Simulation summary

We ran r2SCAN on DyNiB4 (I4/mmm) and found that its vibrational free energy (50 K) is 89 meV/atom, its vibrational free energy (100 K) is 88 meV/atom, its vibrational free energy (200 K) is 81 meV/atom, its vibrational free energy (298 K) is 69 meV/atom, its vibrational free energy (600 K) is -2 meV/atom and its vibrational free energy (1000 K) is -147 meV/atom. When Ge1 Si1 (P-6m2) is calculated with r2SCAN, the vibrational free energy (50 K) is 49 meV/atom, the vibrational free energy (100 K) is 47 meV/atom, the vibrational free energy (200 K) is 34 meV/atom, the vibrational free energy (298 K) is 13 meV/atom, the vibrational free energy (600 K) is -92 meV/atom and the vibrational free energy (1000 K) is -289 meV/atom. We ran r2SCAN on Y2CuInS4 (Cmcm) and found that its vibrational free energy (50 K) is 31 meV/atom, its vibrational free energy (100 K) is 26 meV/atom, its vibrational free energy (200 K) is 5 meV/atom, its vibrational free energy (298 K) is -27 meV/atom, its vibrational free energy (600 K) is -166 meV/atom and its vibrational free energy (1000 K) is -410 meV/atom. When F7 In1 Sr2 (P2_1/c) is calculated with r2SCAN, the vibrational free energy (50 K) is 44 meV/atom, the vibrational free energy (100 K) is 42 meV/atom, the vibrational free energy (200 K) is 29 meV/atom, the vibrational free energy (298 K) is 6 meV/atom, the vibrational free energy (600 K) is -104 meV/atom and the vibrational free energy (1000 K) is -309 meV/atom. We ran r2SCAN on alpha-MgPd3 and found that its vibrational free energy (50 K) is 29 meV/atom, its vibrational free energy (100 K) is 25 meV/atom, its vibrational free energy (200 K) is 5 meV/atom, its vibrational free energy (298 K) is -26 meV/atom, its vibrational free energy (600 K) is -165 meV/atom and its vibrational free energy (1000 K) is -407 meV/atom. When trilithium borate (Li3BO3) (P2_1/c) is calculated with r2SCAN, the vibrational free energy (50 K) is 97 meV/atom, the vibrational free energy (100 K) is 96 meV/atom, the vibrational free energy (200 K) is 92 meV/atom, the vibrational free energy (298 K) is 82 meV/atom, the vibrational free energy (600 K) is 20 meV/atom and the vibrational free energy (1000 K) is -112 meV/atom. We ran r²SCAN+U on Mn3Ga2O8 (C2/m) and found that its vibrational free energy (50 K) is 74 meV/atom, its vibrational free energy (100 K) is 73 meV/atom, its vibrational free energy (200 K) is 66 meV/atom, its vibrational free energy (298 K) is 53 meV/atom, its vibrational free energy (600 K) is -23 meV/atom and its vibrational free energy (1000 K) is -177 meV/atom. When tin monotelluride (SnTe) (Pnma) is calculated with r²SCAN+rVV10, the vibrational free energy (50 K) is 14 meV/atom, the vibrational free energy (100 K) is 4 meV/atom, the vibrational free energy (200 K) is -30 meV/atom, the vibrational free energy (298 K) is -76 meV/atom, the vibrational free energy (600 K) is -263 meV/atom and the vibrational free energy (1000 K) is -570 meV/atom. We ran r²SCAN+rVV10 on Sc2 Sn1 Te4 (C2/m) and found that its vibrational free energy (50 K) is 20 meV/atom, its vibrational free energy (100 K) is 13 meV/atom, its vibrational free energy (200 K) is -15 meV/atom, its vibrational free energy (298 K) is -54 meV/atom, its vibrational free energy (600 K) is -219 meV/atom and its vibrational free energy (1000 K) is -498 meV/atom. We ran r²SCAN+rVV10 on Ba3CaSe4 (Cmmm) and found that its vibrational free energy (50 K) is 19 meV/atom, its vibrational free energy (100 K) is 12 meV/atom, its vibrational free energy (200 K) is -15 meV/atom, its vibrational free energy (298 K) is -55 meV/atom, its vibrational free energy (600 K) is -220 meV/atom and its vibrational free energy (1000 K) is -499 meV/atom. When LaVO3 (P21/c) is calculated with r²SCAN+U, the vibrational free energy (50 K) is 59 meV/atom, the vibrational free energy (100 K) is 57 meV/atom, the vibrational free energy (200 K) is 48 meV/atom, the vibrational free energy (298 K) is 30 meV/atom, the vibrational free energy (600 K) is -63 meV/atom and the vibrational free energy (1000 K) is -242 meV/atom. We ran r²SCAN+rVV10 on O1 Sb2 Sr3 (Cmcm) and found that its vibrational free energy (50 K) is 26 meV/atom, its vibrational free energy (100 K) is 19 meV/atom, its vibrational free energy (200 K) is -7 meV/atom, its vibrational free energy (298 K) is -43 meV/atom, its vibrational free energy (600 K) is -199 meV/atom and its vibrational free energy (1000 K) is -466 meV/atom. When W7Mo (R-3m) is calculated with r2SCAN, the vibrational free energy (50 K) is 31 meV/atom, the vibrational free energy (100 K) is 28 meV/atom, the vibrational free energy (200 K) is 11 meV/atom, the vibrational free energy (298 K) is -17 meV/atom, the vibrational free energy (600 K) is -145 meV/atom and the vibrational free energy (1000 K) is -375 meV/atom. When Bi2 Co1 O6 Sn1 (P2_1/c) is calculated with r²SCAN+U, the vibrational free energy (50 K) is 51 meV/atom, the vibrational free energy (100 K) is 49 meV/atom, the vibrational free energy (200 K) is 35 meV/atom, the vibrational free energy (298 K) is 13 meV/atom, the vibrational free energy (600 K) is -94 meV/atom and the vibrational free energy (1000 K) is -292 meV/atom. When Cd1 Na1 Sb1 (Pnma) is calculated with r²SCAN+rVV10, the vibrational free energy (50 K) is 18 meV/atom, the vibrational free energy (100 K) is 11 meV/atom, the vibrational free energy (200 K) is -19 meV/atom, the vibrational free energy (298 K) is -60 meV/atom, the vibrational free energy (600 K) is -230 meV/atom and the vibrational free energy (1000 K) is -516 meV/atom. We ran r²SCAN+rVV10 on Cd3 Cl3 P1 (P-3m1) and found that its vibrational free energy (50 K) is 26 meV/atom, its vibrational free energy (100 K) is 19 meV/atom, its vibrational free energy (200 K) is -6 meV/atom, its vibrational free energy (298 K) is -43 meV/atom, its vibrational free energy (600 K) is -198 meV/atom and its vibrational free energy (1000 K) is -464 meV/atom. When Ba6 Ca2 Ir3 O18 Ru1 (Cm) is calculated with r2SCAN, the vibrational free energy (50 K) is 53 meV/atom, the vibrational free energy (100 K) is 50 meV/atom, the vibrational free energy (200 K) is 36 meV/atom, the vibrational free energy (298 K) is 13 meV/atom, the vibrational free energy (600 K) is -95 meV/atom and the vibrational free energy (1000 K) is -295 meV/atom. When Cs1 Er1 S2 (R-3m) is calculated with r²SCAN+rVV10, the vibrational free energy (50 K) is 28 meV/atom, the vibrational free energy (100 K) is 23 meV/atom, the vibrational free energy (200 K) is 0.0 meV/atom, the vibrational free energy (298 K) is -33 meV/atom, the vibrational free energy (600 K) is -179 meV/atom and the vibrational free energy (1000 K) is -432 meV/atom. We ran r2SCAN on B2 Ca1 O6 Pt1 (R-3) and found that its vibrational free energy (50 K) is 101 meV/atom, its vibrational free energy (100 K) is 100 meV/atom, its vibrational free energy (200 K) is 94 meV/atom, its vibrational free energy (298 K) is 82 meV/atom, its vibrational free energy (600 K) is 16 meV/atom and its vibrational free energy (1000 K) is -121 meV/atom. We ran r²SCAN+U on Al1 Fe1 O5 P1 (P2_1/c) and found that its vibrational free energy (50 K) is 91 meV/atom, its vibrational free energy (100 K) is 90 meV/atom, its vibrational free energy (200 K) is 83 meV/atom, its vibrational free energy (298 K) is 70 meV/atom, its vibrational free energy (600 K) is -2 meV/atom and its vibrational free energy (1000 K) is -148 meV/atom. We ran r²SCAN+rVV10 on Ag1 Al1 Cd2 Te4 (I-42m) and found that its vibrational free energy (50 K) is 21 meV/atom, its vibrational free energy (100 K) is 13 meV/atom, its vibrational free energy (200 K) is -17 meV/atom, its vibrational free energy (298 K) is -58 meV/atom, its vibrational free energy (600 K) is -227 meV/atom and its vibrational free energy (1000 K) is -511 meV/atom. We ran r2SCAN on K3TaF8 (P63mc) and found that its vibrational free energy (50 K) is 45 meV/atom, its vibrational free energy (100 K) is 42 meV/atom, its vibrational free energy (200 K) is 26 meV/atom, its vibrational free energy (298 K) is 0.0 meV/atom, its vibrational free energy (600 K) is -118 meV/atom and its vibrational free energy (1000 K) is -332 meV/atom. We ran r²SCAN+U on Co2SiO4 (Fd-3m) and found that its vibrational free energy (50 K) is 79 meV/atom, its vibrational free energy (100 K) is 78 meV/atom, its vibrational free energy (200 K) is 72 meV/atom, its vibrational free energy (298 K) is 59 meV/atom, its vibrational free energy (600 K) is -14 meV/atom and its vibrational free energy (1000 K) is -164 meV/atom. When wulfenite (lead(II) molybdate) (I4_1/a) is calculated with r2SCAN, the vibrational free energy (50 K) is 60 meV/atom, the vibrational free energy (100 K) is 57 meV/atom, the vibrational free energy (200 K) is 41 meV/atom, the vibrational free energy (298 K) is 17 meV/atom, the vibrational free energy (600 K) is -93 meV/atom and the vibrational free energy (1000 K) is -294 meV/atom. We ran r²SCAN+U on FeIn(BO3)2 (R-3) and found that its vibrational free energy (50 K) is 99 meV/atom, its vibrational free energy (100 K) is 98 meV/atom, its vibrational free energy (200 K) is 92 meV/atom, its vibrational free energy (298 K) is 81 meV/atom, its vibrational free energy (600 K) is 15 meV/atom and its vibrational free energy (1000 K) is -123 meV/atom. When Li1 Se2 Y1 (R-3m) is calculated with r2SCAN, the vibrational free energy (50 K) is 27 meV/atom, the vibrational free energy (100 K) is 23 meV/atom, the vibrational free energy (200 K) is 2 meV/atom, the vibrational free energy (298 K) is -30 meV/atom, the vibrational free energy (600 K) is -172 meV/atom and the vibrational free energy (1000 K) is -420 meV/atom. We ran r²SCAN+rVV10 on Cu2 Ga1 In1 Te4 (I-4) and found that its vibrational free energy (50 K) is 22 meV/atom, its vibrational free energy (100 K) is 16 meV/atom, its vibrational free energy (200 K) is -10 meV/atom, its vibrational free energy (298 K) is -48 meV/atom, its vibrational free energy (600 K) is -207 meV/atom and its vibrational free energy (1000 K) is -479 meV/atom. We ran r2SCAN on C1 Cl3 Gd3 (I4_132) and found that its vibrational free energy (50 K) is 33 meV/atom, its vibrational free energy (100 K) is 29 meV/atom, its vibrational free energy (200 K) is 10 meV/atom, its vibrational free energy (298 K) is -19 meV/atom, its vibrational free energy (600 K) is -151 meV/atom and its vibrational free energy (1000 K) is -386 meV/atom. We ran r²SCAN+rVV10 on Ag1 Bi1 K2 (Cmcm) and found that its vibrational free energy (50 K) is 14 meV/atom, its vibrational free energy (100 K) is 4 meV/atom, its vibrational free energy (200 K) is -31 meV/atom, its vibrational free energy (298 K) is -77 meV/atom, its vibrational free energy (600 K) is -265 meV/atom and its vibrational free energy (1000 K) is -574 meV/atom. We ran r2SCAN on ZnSiTeO6 (P-31c) and found that its vibrational free energy (50 K) is 84 meV/atom, its vibrational free energy (100 K) is 83 meV/atom, its vibrational free energy (200 K) is 76 meV/atom, its vibrational free energy (298 K) is 64 meV/atom, its vibrational free energy (600 K) is -5 meV/atom and its vibrational free energy (1000 K) is -151 meV/atom. When B4 S7 Sr1 (Pmn2_1) is calculated with r2SCAN, the vibrational free energy (50 K) is 71 meV/atom, the vibrational free energy (100 K) is 70 meV/atom, the vibrational free energy (200 K) is 61 meV/atom, the vibrational free energy (298 K) is 45 meV/atom, the vibrational free energy (600 K) is -38 meV/atom and the vibrational free energy (1000 K) is -203 meV/atom. When Ba4 Sb4 Ti1 (P4_2/nmc) is calculated with r²SCAN+rVV10, the vibrational free energy (50 K) is 17 meV/atom, the vibrational free energy (100 K) is 8 meV/atom, the vibrational free energy (200 K) is -24 meV/atom, the vibrational free energy (298 K) is -67 meV/atom, the vibrational free energy (600 K) is -245 meV/atom and the vibrational free energy (1000 K) is -541 meV/atom.